DFT results

We ran r²SCAN+rVV10 on r²SCAN geometries on one impact of a neutral 25 eV Ar atom on initially clean W(110) carrying 14.2 F per square nanometre (incident along the surface normal, aim point 0.1 Å from the topmost W, trajectory 1.27 Å from one F (1.6 Å above the top) and 1.48 Å from another F (1.6 Å above the top), T = 0 K) (remark: not checked against measurements; one trajectory, not a mean) and found that its energy of the relaxed post-impact slab and all outgoing species at rest, relative to the initial slab plus the isolated projectile is 10.05 eV.
We ran PBEsol on r²SCAN geometries on one impact of a neutral 50 eV Ar atom on bare (110) face of Mo (normal incidence, aimed at a point 0.1 Å from the middle of the widest gap between the top atoms, trajectory passing 1.56 Å and 1.72 Å from two topmost Mo atoms, slab at 0 K) (remark: not checked against measurements; a longer run might end differently; one trajectory, not a mean) and found that its energy of the relaxed post-impact slab and all outgoing species at rest, relative to the initial slab plus the isolated projectile is 3.05 eV.
When one impact of a neutral 50 eV Ar atom on Cl-modified Si(100) (10.2 Cl nm⁻² added to the bare p(2×2) buckled-dimer reconstruction) (θ = 0°, impact point 0.1 Å from the topmost atom, Cl, trajectory 0.10 Å from Cl sitting 1.0 Å above the top and 1.68 Å from top-level Si, T = 0 K) is calculated with RPBE on r²SCAN geometries (remark: not checked against measurements; not converged with the k-mesh; a longer run might end differently; one trajectory, not a mean), the energy of the relaxed post-impact slab and all outgoing species at rest, relative to the initial slab plus the isolated projectile is 5.80 eV.
We ran PBEsol on r²SCAN geometries on one impact of a neutral 25 eV Ar atom on bare (110) face of Cu (0 K slab, normal-incidence trajectory whose line lies 1.25 Å from one Cu at the top and 1.01 Å from another Cu 1.1 Å under the top) (remark: not checked against measurements; one trajectory, not a mean) and found that its energy of the relaxed post-impact slab and all outgoing species at rest, relative to the initial slab plus the isolated projectile is 0.95 eV.